Simulation summary

Cd2SnGeP4 (I-4), Cd vacancy, site 2c at 0 0.5 0.25 / r2SCAN with HSE06 band edges (remark: further charges may be stable) / E_ZPL (electron capture, initial charge +1): 0.86 eV / lattice relaxation energy for electron capture by the +1 charge state: 0.23 eV / average vibrational quantum for electron capture by a centre of charge +1: 24 meV / lower bound on the electron–phonon coupling strength (Huang–Rhys S) for electron capture at defect charge +1: 9.5 / classical nonradiative multiphonon (NMP) barrier for electron capture in charge state +1: 0.44 eV / emission peak energy for radiative electron capture in charge state +1: 0.63 eV